When an O atom (bonded to 3 In and 1 Zn at 2.04 to 2.36 Å) in a-In–Ga–Zn–O with cation ratio In:Ga:Zn = 4:1:1 (defect-free, quenched sample 6) is calculated with r²SCAN (remark: such values missed their lab check; a learned potential made the glass), the quadrupole coupling C_Q of ¹⁷O is 3.47 MHz and the field-gradient asymmetry η is 0.84.

When a regular Si-Ge bond near the interface of SiO2 on Ge(001) (0.2 Å into the amorphous SiO2 from interface 2, total charge 0, reaction: Si-Ge + HF → Si-F + H-Ge) is calculated with HISS + transition-state theory with a kT/h prefactor (remark: one path at one site in one model; an end point may not be fully relaxed; more than one step, with one saddle converged; not checked against measurements), the log10 of the zero-point-corrected reverse rate per second (at 125 °C) is -11.6 and the log10 of the zero-point-corrected reverse rate per second (at 400 °C) is -1.4.